Calculations on neutral V_{O} (next to 1 Ti) in TiZrHf₂O₈ (space group Pm) (24-atom supercell, elemental reference states) with PBEsol yield an E_form of 5.70 eV.
With PBE, we obtain for a neutral As-on-Sb antisite in In2AlAs2Sb (space group Imm2) (30-atom cell, from the pure elements) an E_form of -0.46 eV.